- a-Si0.54Sr0.33Al0.13O1.6: r²SCAN (remark: a learned potential made the glass) computed gap with tail states 4.21 eV